DFT results

DFT (PBEsol) run on hexagonal Co5Cr (P-62m) (remark: doubtful) finished: isotropic aggregate VS = 3.881 km/s, Debye temperature derived from elastic moduli = 591.5 K
PET-OMat-S (machine-learned potential) run on orthorhombic Ir6Hf3InMg2 (Immm) finished: isotropic aggregate VS = 2.297 km/s, Debye temperature derived from elastic moduli = 299.6 K
DFT (PBEsol) run on orthorhombic SnMg4S5 (Immm) finished: isotropic aggregate VS = 3.662 km/s, Debye temperature derived from elastic moduli = 454.4 K
DFT (PBEsol) run on LuScTi2O7 (C2) finished: isotropic aggregate VS = 3.075 km/s, Debye temperature derived from elastic moduli = 432.6 K
MACE-MPA-0+D3(BJ) (machine-learned potential) run on triclinic Cd3ZnMg2O6 (P1) finished: isotropic aggregate VS = 2.250 km/s, Debye temperature derived from elastic moduli = 313.0 K
HISS run on orthorhombic GaInB2Sb4 (Amm2) finished: isotropic aggregate VS = 2.874 km/s, Debye temperature derived from elastic moduli = 328.7 K
PBEsol0 run on tetragonal Bi4Mg4RbK3 (I4mm) finished: isotropic aggregate VS = 1.734 km/s, Debye temperature derived from elastic moduli = 178.0 K
DFT (PBEsol) run on monoclinic Cd2K2OSe2 (C2/m) finished: isotropic aggregate VS = 1.709 km/s, Debye temperature derived from elastic moduli = 194.6 K
HSE06 hybrid DFT run on monoclinic LaHTeS (Pm) finished: isotropic aggregate VS = 1.782 km/s, Debye temperature derived from elastic moduli = 198.0 K
PET-OMAD-S (machine-learned potential) run on Sr4BrCl7 (P-43m) finished: isotropic aggregate VS = 2.017 km/s, Debye temperature derived from elastic moduli = 221.7 K
DFT (PBEsol) run on TiGaN2 (P4/mmm) finished: isotropic aggregate VS = 4.699 km/s, Debye temperature derived from elastic moduli = 731.9 K
PET-OMat-S (machine-learned potential) run on orthorhombic AuRb2Cs2Br3 (Cmmm) finished: isotropic aggregate VS = 1.181 km/s, Debye temperature derived from elastic moduli = 108.3 K
PET-OMat-S (machine-learned potential) run on Na2LiI3Br6 (C2/m) finished: isotropic aggregate VS = 0.926 km/s, Debye temperature derived from elastic moduli = 93.40 K
Stillinger-Weber (force field) run on triclinic Cd3ZnHg2Se6 (P1) finished: isotropic aggregate VS = 2.015 km/s, Debye temperature derived from elastic moduli = 223.2 K
PET-MAD-S 1.6 (machine-learned potential) run on rhombohedral Cu6Ir2Hg3Mg (R3m) finished: isotropic aggregate VS = 1.889 km/s, Debye temperature derived from elastic moduli = 256.6 K
DFT (PBEsol) run on monoclinic CaSr3O8 (P2) finished: isotropic aggregate VS = 2.881 km/s, Debye temperature derived from elastic moduli = 396.4 K